Simulation summary

According to HSE06 on r²SCAN geometries, a Zn atom (bonded to 4 O; 3.46 Å from the defect) at interstitial H (charge -1; as H on metal; nearest metals Zn at 1.7 Å, In at 1.9 Å, Zn at 2.8 Å, Zn at 3.0 Å and Zn at 3.4 Å) in In-Zn-O in the amorphous phase (In:Zn at. ratio 2:1) (remark: such values missed their lab check; a learned potential made the glass; usually not the lowest form at this charge; includes a lasting rearrangement of the glass) has a ⁶⁷Zn C_Q of -27.3 MHz.
At the PBEsol ΔSCF on HSE06 geometries level, a C atom (bonded to 4 Si at 1.79 to 1.86 Å; 2.7 Å from the defect's centre; 1.6 Å into the 4H-SiC from the interface at the Si face (0001) of 4H-SiC) at interstitial H (charge 0; spin moment 1 μB; 1.1 Å into the amorphous SiO2 from the interface at the Si face (0001) of 4H-SiC) in a stack of nitrided SiO2 on the polar faces of 4H-SiC (remark: atoms' shifts narrowly missed their lab check; one small model of the interface; the mean of any spin-split line) shows a C 1s CLS vs. the same atom with the defect absent of 0.56 eV.
At the r²SCAN with a full core hole level, an O atom (neighbours Ga at 1.84 Å (which has 5 O), Ga at 1.93 Å (5 O), Ga at 2.07 Å (5 O)) in amorphous In-Ga oxide (In:Ga = 1:2) (defect-free, quenched sample 1, 1 eV broadening, energy scale calibrated to ZnO's measured peak) (remark: not checked against measurements; a learned potential made the glass) shows an O K-edge σ_abs at peak 1 of 3 of 0.99 Mb, a maximum cross-section σ_max of O K-edge absorption peak 2 of 3 of 1.08 Mb and a maximum cross-section of the 3rd of 3 peaks in the O K-edge absorption spectrum of 0.38 Mb.
According to r²SCAN-D4//ωB97X-D3(BJ), gas-phase ligand exchange between TaH(CH₃)₂Cl₂ and SiH₄ to form TaH₂(CH₃)Cl₂ and SiH₃CH₃ (remark: not checked against measurements) has a reaction enthalpy ΔHr (298 K) of 10.2 kJ/mol.
According to HISS + one-dimensional multiphonon theory with HSE06 coupling, a H interstitial (Hᵢ) in 2H-MoS₂ (μ_tot(q = 0) = 1 μB, μ_tot(q = -1) = 0 μB) (remark: one charge would lose its carrier to a band; such values missed their lab check badly, and real capture can be far faster) has a direct multiphonon-emission cross section for conduction-band electron capture at 300 K, q = 0 of 3.3e-17 cm².
At the DFT (r2SCAN) level, O-site C (C(O)) in m-ZrO₂ (at the O site with 3 Zr neighbors (average distance 2.09 Å), spin moment 0 μB in the +4 charge state and 1 μB in the +3 charge state) (remark: it has rearranged away from the named sites; such values missed their lab check) shows a structural relaxation energy of the q = +4 state from the atomic positions of the q = +3 state of 1.16 eV, a Huang–Rhys factor in charge state +4, starting from the geometry of charge state +3 of 25, an energy of the effective phonon mode at charge +4, 1D configuration coordinate for the +4/+3 transition of 42 meV, a structural relaxation energy of the q = +3 state from the atomic positions of the q = +4 state of 1.11 eV, a Huang–Rhys factor in charge state +3, starting from the geometry of charge state +4 of 24 and an energy of the effective phonon mode at charge +3, 1D configuration coordinate for the +4/+3 transition of 39 meV.
At the r²SCAN+rVV10 level, H-covered GaAs(110) at a coverage of 8.9 H atoms/nm², starting from the clean surface (1.35 nm^2 surface supercell) (remark: from a provisional projection) shows a bond-averaged H-Ga ICOHP for added H atoms with Ga coordination number 1 of -5.87 eV and a mean ICOBI per H–Ga bond, added H with 1 Ga neighbours of 0.91.
According to DFT (r2SCAN), a free-standing 0.69 nm thick (100) film of NbAs (I41md) (4 atomic layers, with 2.4 Cl atoms/nm² adsorbed in an ordered layer on the top face) has a vertical distance of chlorine above the slab's uppermost atom of 1.43 angstrom and a minimum distance between adsorbed Cl and its nearest Nb neighbor of 2.57 angstrom.
According to ωB97X-D3(BJ), the reactant complex of the gas-phase ligand exchange Ir(Me-amd)(CO)2 + Zn(C2H5)2 → Ir(C2H5)(CO)2 + Zn(Me-amd)(C2H5) (singlet; Me-amd: N,N'-dimethylacetamidinate) has an entropy minus the summed entropies of the isolated reactants, all at 1 bar and 298 K of -196.5 J/(mol K), a r_Ir–Zn (extra reactant–reactant bond) of 2.84 angstrom, a bond order (Mayer) of the additional Ir···Zn bonding interaction between the reactants of 0.15 and a Hirshfeld fragment charge (first reactant) of 0.18 e.
At the rev-vdW-DF2 level, the band of the Si-H stretch of SiH2 bonded to two O (the lower in wavenumber of 2 such; one mode per cell) at the reacting site after the step O-H* + O-SiH2(NHtBu)* → (O)2SiH2* + tBuNH2 (earlier: SiH2(NHtBu)2 binds at O-H and loses NHtBu as tBuNH2) on amorphous InGaZnO₄ with 6.9 OH/nm² (supercell cross-section 1.2 nm²) (remark: one small patch, and a learned potential made the glass; the product may have lower forms) shows a d_avg of the bonds involved in the stretching mode of 1.510 angstrom.
According to DFT (r2SCAN), a Ga atom (bonded to 4 O at 1.83 to 1.86 Å) in Ga-Zn-O in the amorphous phase (Ga:Zn at. ratio 5:1) (non-defective cell, melt-quench realization 4) (remark: such values missed their lab check; a learned potential made the glass) has a C_Q(⁷¹Ga) of 9.1 MHz and an asymmetry parameter η of the electric field gradient tensor of 0.31.
According to one-shot HSE06 on r²SCAN+rVV10 orbitals and geometries, a T-phase (P42/nmc) ZrO₂ (101) film with 6 layers of metal ions and vacuum on both sides (Nb substituting Zr (1) and N substituting O (1) per 45 Å² surface cell, in the second cation layer, bare, hkl referred to 3.6 × 3.6 × 5.2 Å) (remark: not checked against measurements) has a ΔE_sol for host + monoclinic NbON → Nb-doped host + monoclinic ZrO₂ of 0.413 eV per Nb.